{"formula": "As2Hf4PSb", "sg": "P-6m2, hexagonal", "case": "substitutional In impurity at the Sb site (In(Sb)), 1 in 4", "xc": "PET-OMat-S (machine-learned potential)", "substitution energy [eV]": 1.10}
{"formula": "GaIn3Se3Te", "sg": "Cm, monoclinic", "case": "substitutional S impurity at the Te site (S(Te)) (next to 3 In), 1 in 6", "xc": "HSE06+D3(BJ)", "remark": "doubtful: it includes the strain energy of another functional's geometry", "substitution energy [eV]": -0.98}
{"formula": "ordered Cd0.625Hg0.375S", "sg": "P3m1, trigonal", "case": "substitutional Te impurity at the S site (Te(S)) (site 3 of 8), 1 in 24", "xc": "r²SCAN", "substitution energy [eV]": 0.38}
{"formula": "ScAgGa", "sg": "P63/mmc", "case": "Ta substituting for Sc, 1 in 12", "xc": "HSE", "substitution energy [eV]": 1.47}
{"formula": "CuIrGeS4", "sg": "Imma", "case": "Al substituting for Ge, 1 in 4", "xc": "r²SCAN", "substitution energy [eV]": -1.60}
{"formula": "Sc4GeTe3", "sg": "Cmmm", "case": "In substituting for Ge, 1 in 4", "xc": "LDA", "remark": "doubtful: it includes the strain energy of another functional's geometry", "substitution energy [eV]": 1.49}
{"formula": "Nb5Se4", "sg": "I4/m", "case": "Br substituting for Se, 1 in 12", "xc": "HSE", "substitution energy [eV]": 1.85}
{"formula": "AlPt3", "sg": "I4/mcm, tetragonal", "case": "substitutional Pd impurity at the Pt site (Pd(Pt)) (site 1 of 2), 1 in 24", "xc": "HSE", "remark": "doubtful: it includes the strain energy of another functional's geometry", "substitution energy [eV]": 0.11}
{"formula": "La3Sn4Bi", "sg": "I4/mcm", "case": "Mg substituting for Sn, 1 in 16", "xc": "r2SCAN+SOC", "remark": "doubtful: it includes the strain energy of another functional's geometry", "substitution energy [eV]": 0.21}
{"formula": "As2Hf6V", "sg": "P31m, trigonal", "case": "substitutional Ta impurity at the Hf site (Ta(Hf)) (12-fold site), 1 in 18", "xc": "r²SCAN", "substitution energy [eV]": 0.13}
{"formula": "Ti2Ir2Co2ZnGa", "sg": "P-4m2", "case": "Li substituting for Zn, 1 in 4", "xc": "MACE-MPA-0 (machine-learned potential)", "substitution energy [eV]": 0.36}
{"formula": "Cd3MgO8Sn2", "sg": "Imm2, orthorhombic", "case": "substitutional In impurity at the Sn site (In(Sn)), 1 in 4", "xc": "OFR2", "remark": "doubtful: it includes the strain energy of another functional's geometry", "substitution energy [eV]": 1.58}